r2SCAN with HSE06 band edges predicts that crystalline Nb3Cr in contact with HfO2 (remark: a learned potential made the glass; doubtful) has a p-type barrier height of 4.092 eV.
r2SCAN predicts that the CoSi/Si(100) contact, with segregated Ge has an interfacial energy γ of 1.53 J m⁻².
r2SCAN+rVV10 gives Ag(111) on a Cu3VS4(110) substrate (remark: this method failed a lab check: work of separation) a separation work of 1.02 J m⁻².
r2SCAN+rVV10 gives Pm-3m SrTiO3(110) on I4/mmm Bi2O2Se(103) a separation work of 1.18 J m⁻², a minimum interfacial distance of 1.87 angstrom and an interface dipole of -0.05 eV.